Calculations on MgTaRuCu (space group P4/nmm) with DFT (PBEsol) yield an average volume per atom of 15.4 Å3/atom.

With HSE06 hybrid DFT, we obtain for ZnNbVO6 (space group Cm) (+2% uniaxial strain along [100]) an average volume per atom of 11.8 Å3/atom.

With r2SCAN+D3(BJ)-ATM, we obtain for Zr2Pt2GaBi (space group I-42d) (+1% biaxial strain in the (110) plane) an average volume per atom of 21.4 Å3/atom.

With SOGGA11, we obtain for CGeSi3 (space group C2/m) an average volume per atom of 16.1 Å3/atom.

With r2SCAN-L, we obtain for SrAuSe2 (space group C2/m) (remark: doubtful: the cells may differ in a second way, such as a distortion that only some of them made, so their differences needn't come from the stated change) an average volume per atom of 27.8 Å3/atom.

Calculations on TaMo2Se6 (space group Cm) (-0.8% biaxial strain in the (001) plane) with r2SCAN+D3(BJ) yield an average volume per atom of 20.6 Å3/atom.

With PET-OMAD-S (machine-learned potential), we obtain for Al3GeN (space group Pm-3m) (at 12 GPa) an average volume per atom of 12.4 Å3/atom.

Calculations on NiAl2S4 (space group C2/m) with DFT-LDA yield an average volume per atom of 15.6 Å3/atom.

With EAM (force field), we obtain for FeCoPt (space group P6_3/mmc) (under 1.5 GPa pressure) an average volume per atom of 11.8 Å3/atom.

With MACE-MPA-0 (machine-learned potential), we obtain for Na2CuSnCl6 (space group R3) (under 2 GPa pressure) an average volume per atom of 23.6 Å3/atom.

Calculations on Co2NiGa (space group P4/mmm) (parallel spin configuration) with DFT-LDA yield an average volume per atom of 10.7 Å3/atom.

Calculations on LaFe4Al8 (space group I4/mmm) (under 5 GPa pressure) with HSE06 hybrid DFT (remark: doubtful) yield an average volume per atom of 15.3 Å3/atom.

Calculations on SnPt2S3Se3 (space group P3m1) (-2.4% equibiaxial strain in (0001)) with rVV10 yield an average volume per atom of 21.6 Å3/atom.

Calculations on InGaS3 (space group Cmc2_1) (under uniaxial strain of -0.5% in the [001] direction) with PET-OMAD-S+D3(BJ) (machine-learned potential) yield an average volume per atom of 21.0 Å3/atom.

With r2SCAN meta-GGA, we obtain for MoNb6Au (space group Amm2) an average volume per atom of 17.6 Å3/atom.

Calculations on AgSnGaF6 (space group P3) (-1.5% equibiaxial strain in (0001)) with r2SCAN+rVV10 yield an average volume per atom of 12.7 Å3/atom.

With SCAN, we obtain for NbPd (space group P4/nmm) an average volume per atom of 16.4 Å3/atom.

Calculations on CBr4 (space group C2/c) with r2SCAN+D3(BJ) yield an average volume per atom of 29.8 Å3/atom.

With r2SCAN+D3(BJ), we obtain for RuOCl2 (space group Immm) (under 6 GPa pressure) an average volume per atom of 16.2 Å3/atom.

Calculations on Na9NTe3 (space group Pm-3m) with DFT (PBEsol) yield an average volume per atom of 25.4 Å3/atom.

With PET-OMat-S (machine-learned potential), we obtain for D03 Fe3Al an average volume per atom of 11.7 Å3/atom.

With r2SCAN meta-GGA, we obtain for Ba2AuCuAs2 (space group P-6m2) (under 6 GPa pressure) an average volume per atom of 24.2 Å3/atom.

Calculations on Rh4CuAl3 (space group Pmmm) (at 1.5 GPa) with MACE-MPA-0 (machine-learned potential) yield an average volume per atom of 13.3 Å3/atom.

With DFT (PBEsol), we obtain for Al2TiO5 (space group Pnnm) an average volume per atom of 11.7 Å3/atom.